First-principles data

MS-B86bl run on CsK2Au3Br6 in C2/m finished: computed Eg^dir = 3.708 eV